At the r2SCAN+D4 level, Bi$_2$Sb$_2$SeTe$_5$ (space group P2/m) (remark: doubtful) shows an optical extinction coefficient at a wavelength of 589 nm of 3.803.
According to LAK, Li$_4$Rh$_2$AlGa (space group P-4m2) (remark: doubtful) has an optical extinction coefficient at a wavelength of 589 nm of 3.687 and a refractive index at a wavelength of 193 nm of 1.131.
According to r²SCAN, S substituting for Br in K2OsBr6 (space group Fm-3m) (16.7% S) (remark: doubtful: two programs disagree under PBEsol) has an optical extinction coefficient at a wavelength of 589 nm of 0.972.
At the LAK level, hafnium trialuminide (HfAl$_3$) (space group Fmmm) (remark: doubtful) shows an optical extinction coefficient at a wavelength of 589 nm of 2.314.
According to GGA-PBEsol, Lu3AlN (space group Pm-3m) (remark: doubtful: two programs disagree under PBEsol) has an optical extinction coefficient at a wavelength of 589 nm of 3.554.
At the GGA-PBEsol level, CdHgZn$_3$Se$_5$ (space group Cm) (remark: doubtful) shows an optical extinction coefficient at a wavelength of 589 nm of 0.423.
At the GGA-PBEsol level, HfTaNb4B8 (space group C2/m) (remark: doubtful: two programs disagree under PBEsol) shows an optical extinction coefficient at a wavelength of 589 nm of 2.858.
At the r²SCAN level, V4AgAuS8 (space group Cm) (remark: doubtful: two programs disagree under PBEsol) shows an optical extinction coefficient at a wavelength of 589 nm of 2.380.
According to r²SCAN, Co$_{10}$CuNi (space group Cm) (remark: doubtful: two programs disagree under PBEsol) has an optical extinction coefficient at a wavelength of 589 nm of 4.756 and an optical extinction coefficient at a wavelength of 193 nm of 1.538.
According to GGA-PBEsol, V$_4$GaSi (space group P4/mmm) (remark: doubtful: two programs disagree under PBEsol) has an optical extinction coefficient at a wavelength of 589 nm of 3.271.
At the GGA-PBEsol level, ordered VSe$_{0.75}$S$_{0.25}$ (space group Pm) (remark: doubtful: two programs disagree under PBEsol) shows an optical extinction coefficient at a wavelength of 589 nm of 3.098.
According to GGA-PBEsol, InAl$_3$GaSb$_5$ (space group Cm) (remark: doubtful) has an optical extinction coefficient at a wavelength of 589 nm of 1.588.